First-principles data

1. wurtzite gallium mononitride (space group P63mc, #186), F_i-V_Ga complex, charge -2, atom: N with 3 Ga at 1.84 Å, 2.6 Å from the defect: PBEsol ΔSCF on r²SCAN geometries (remark: such values missed their lab check) binding-energy shift of the N 1s photoemission peak from its position in the defect-free material -2.21 eV
2. surface reaction COH_ads → OH_ads + C_ads over Ir(211): rev-vdW-DF2 (remark: not checked against measurements) reaction energy with each species adsorbed separately -0.09 eV
3. ordered Ga0.125Al0.875N (space group Cm, #8), B_N, ordered alloy, 4b site with 3 Al and 1 Ga nearest neighbors at an average distance of 1.90 Å, chemical potentials set to those of the pure elements: r²SCAN with HSE06 band edges (remark: not checked against measurements) E_form (EF at midgap) 6.88 eV, favoured charge state with the Fermi energy at the middle of the band gap 0.00 e
4. hydrolytic cleavage of the Ge–O bond in a Ge(OH)3-OSi(OH)3 cluster representing the oxide of SiGe in water, associative reaction in pure water with 3 more waters included explicitly: ωB97M-V/SMD//B3LYP-D4 (remark: this method missed its lab check) Gibbs free energy of the reactant complex relative to the separated reactants at 25 °C 4.3 kJ/mol, ΔG(INT1, adduct) at 25 °C relative to separated reactants 18.9 kJ/mol, ΔG of the second intermediate vs. separated reactants (adduct, 25 °C) 50.1 kJ/mol, ΔG(INT3, adduct) vs. separated reactants at 25 °C 36.7 kJ/mol, Gibbs free energy of the product complex relative to the separated reactants at 25 °C 11.8 kJ/mol